- Rb2KAlF6 (rubidium potassium aluminum fluoride) in #164: DFT-PBEsol elastic constant C33 53.42 GPa, elastic constant C44 5.91 GPa, Poisson's ratio (Hill average) 0.220, longitudinal speed of sound in a polycrystal 3.062 km/s, transverse speed of sound in a polycrystal 1.835 km/s, elastic Debye temperature 220.8 K
- ZrMo3CN3 in #156: DFT-PBEsol elastic constant C33 750.6 GPa, elastic constant C44 229.5 GPa, Poisson's ratio (Hill average) 0.228, longitudinal speed of sound in a polycrystal 8.560 km/s, transverse speed of sound in a polycrystal 5.082 km/s, elastic Debye temperature 766.8 K